Simulation summary

Within r²SCAN, amorphous Ca60Al20Ga20 (at.%) (remark: a learned potential made the glass; this method failed its lab check) is found to have a total thermal conductivity k (100 K) of 1.19 W m-1 K-1, a total thermal conductivity k (150 K) of 1.66 W m-1 K-1, a total thermal conductivity k (200 K) of 2.12 W m-1 K-1, a total thermal conductivity k (250 K) of 2.57 W m-1 K-1, a total thermal conductivity k (400 K) of 3.96 W m-1 K-1 and a total thermal conductivity k (500 K) of 4.92 W m-1 K-1. amorphous Zr40Cu35Al15Ni10 was studied in r²SCAN (remark: a learned potential made the glass; this method failed its lab check), where its total thermal conductivity k (600 K) equals 8.84 W m-1 K-1. Within r²SCAN, amorphous Cu58Zr42 (remark: a learned potential made the glass; this method failed its lab check) is found to have a total thermal conductivity k (100 K) of 1.89 W m-1 K-1, a total thermal conductivity k (150 K) of 2.65 W m-1 K-1, a total thermal conductivity k (200 K) of 3.37 W m-1 K-1, a total thermal conductivity k (250 K) of 4.08 W m-1 K-1, a total thermal conductivity k (400 K) of 6.25 W m-1 K-1 and a total thermal conductivity k (500 K) of 7.75 W m-1 K-1. Within r²SCAN, amorphous Zr69W19B7P5 (remark: a learned potential made the glass; this method failed its lab check) is found to have a total thermal conductivity k (100 K) of 1.89 W m-1 K-1, a total thermal conductivity k (150 K) of 2.69 W m-1 K-1, a total thermal conductivity k (200 K) of 3.45 W m-1 K-1, a total thermal conductivity k (250 K) of 4.22 W m-1 K-1, a total thermal conductivity k (400 K) of 6.52 W m-1 K-1 and a total thermal conductivity k (500 K) of 8.07 W m-1 K-1. amorphous Ta71N29 was studied in r²SCAN (remark: a learned potential made the glass; some cells are partly ordered; this method failed its lab check), where its total thermal conductivity k (600 K) equals 7.71 W m-1 K-1. amorphous W51Y20Zr17Al12 was studied in r²SCAN (remark: a learned potential made the glass; this method failed its lab check), where its total thermal conductivity k (100 K) equals 1.70 W m-1 K-1, its total thermal conductivity k (150 K) equals 2.42 W m-1 K-1, its total thermal conductivity k (200 K) equals 3.11 W m-1 K-1, its total thermal conductivity k (250 K) equals 3.80 W m-1 K-1, its total thermal conductivity k (400 K) equals 5.90 W m-1 K-1 and its total thermal conductivity k (500 K) equals 7.31 W m-1 K-1. Within r²SCAN, amorphous Zr65W14Cu12Si9 (remark: a learned potential made the glass; this method failed its lab check) is found to have a total thermal conductivity k (600 K) of 9.41 W m-1 K-1. Within r²SCAN, amorphous Ni64Al20P16 (remark: a learned potential made the glass; this method failed its lab check) is found to have a total thermal conductivity k (100 K) of 2.13 W m-1 K-1, a total thermal conductivity k (150 K) of 3.02 W m-1 K-1, a total thermal conductivity k (200 K) of 3.86 W m-1 K-1, a total thermal conductivity k (250 K) of 4.69 W m-1 K-1, a total thermal conductivity k (400 K) of 7.19 W m-1 K-1 and a total thermal conductivity k (500 K) of 8.87 W m-1 K-1. amorphous Mo31W19Ti10B40 was studied in r²SCAN (remark: a learned potential made the glass; this method failed its lab check), where its total thermal conductivity k (600 K) equals 9.20 W m-1 K-1. Within r²SCAN, amorphous Cu66Ni19P15 (remark: a learned potential made the glass; this method failed its lab check) is found to have a total thermal conductivity k (100 K) of 2.53 W m-1 K-1, a total thermal conductivity k (150 K) of 3.59 W m-1 K-1, a total thermal conductivity k (200 K) of 4.61 W m-1 K-1, a total thermal conductivity k (250 K) of 5.61 W m-1 K-1, a total thermal conductivity k (400 K) of 8.56 W m-1 K-1 and a total thermal conductivity k (500 K) of 10.5 W m-1 K-1. Within r²SCAN, amorphous Zr67Cu28Al5 (remark: a learned potential made the glass; this method failed its lab check) is found to have a total thermal conductivity k (100 K) of 1.96 W m-1 K-1, a total thermal conductivity k (150 K) of 2.76 W m-1 K-1, a total thermal conductivity k (200 K) of 3.54 W m-1 K-1, a total thermal conductivity k (250 K) of 4.31 W m-1 K-1, a total thermal conductivity k (400 K) of 6.62 W m-1 K-1 and a total thermal conductivity k (500 K) of 8.17 W m-1 K-1.